Simulation summary

| Formula | Case | Theory | Remark | Result |
|---|---|---|---|---|
| an N vacancy near the interface of HfO2 on GaN(0001) | 6.2 Å into the GaN from interface 2, the N face, (000-1), of GaN against HfO2, at a site bonded to 4 Ga | HSE | one site in one model | M_tot (spin) for charge state +3 0.00 Bohr magnetons; R_min(Ga-Ga) across the vacancy (charge +3) 3.86 Å |
| one HF molecule on free-standing graphene with a four-atom hole (one C and its three neighbours) | permeation TS | RPBE-D3(0) on r²SCAN+rVV10 geometries | the spin state depends on the k-mesh | total spin magnetic moment 0.95 Bohr magnetons |
| N dangling bond (backed by two Si) with added H near the interface of SiO2 on Si3N4 (model 2) | at a depth of 1.6 Å in amorphous Si₃N₄ from interface 2 | HSE | one site in one model | M_tot (spin) for charge state +1 1 Bohr magnetons; max. Hirshfeld spin per atom (N, q = +1) 0.54 Bohr magnetons |
| interstitial O near the interface of HfO2/SiO2 on Si(110) | 0.9 Å into the amorphous SiO2 from interface 3, the second interface of SiO2 with HfO2, bonded to 1 Hf + 1 O + 1 Si at charge 0, bonded to 1 Hf + 1 Si at charge -2 | HSE | one site in one model | M_tot (spin) for charge state 0 0.00 Bohr magnetons; shortest bond distance from the O atom, to a neighboring O, charge state 0 1.466 Å; atomic charge of O in the intrinsic atomic orbital basis, charge state 0 -0.49 e |
| H_i in the interfacial region of Al₂O₃ on Ge(001) | 0.7 Å into the amorphous Al2O3 from interface 1, the upper (001) face of Ge against Al2O3, bonded to 1 O at charge +1, bonded to 1 O at charge -1 | HSE | one site in one model; the H stays a proton, with its electrons on the stack's own atoms | M_tot (spin) for charge state 0 1 Bohr magnetons; nearest-neighbor distance of the H atom, to O, charge state 0 0.976 Å; atomic charge of H in the intrinsic atomic orbital basis, charge state 0 0.41 e; max. Hirshfeld spin per atom (Ge, q = 0) 0.24 Bohr magnetons |
| an O vacancy with added H near the interface of amorphous La2O3 on amorphous SiO2 | 6.0 Å into the amorphous SiO2 from interface 1 | HSE | one site in one model | M_tot (spin) for charge state 0 1 Bohr magnetons; nearest-neighbor distance of the H atom, to Si, charge state 0 1.463 Å; atomic charge of H in the intrinsic atomic orbital basis, charge state 0 -0.18 e; max. Hirshfeld spin per atom (Si, q = 0) 0.64 Bohr magnetons |
| O vacancy with added F near the Al₂O₃/Al₀.₂₅Ga₀.₇₅N(0001) interface | Al₂O₃/Al₀.₂₅Ga₀.₇₅N interface #2 (N-polar, (0001̄)), 1.1 Å on the amorphous Al₂O₃ side | HSE | one site in one model | M_tot (spin) for charge state +1 0.00 Bohr magnetons; nearest-neighbor distance of the F atom, to Al, charge state +1 1.767 Å; atomic charge of F in the intrinsic atomic orbital basis, charge state +1 -0.47 e |
| Ga vacancy containing 2 extra H near the interface of an amorphous Al₂O₃ film on amorphous InGaZnO₄ | at a depth of 2.2 Å in amorphous InGaZnO₄ from interface 1 | HSE | one site in one model; the passivant doesn't stay bonded at the defect | M_tot (spin) for charge state +5 0.00 Bohr magnetons |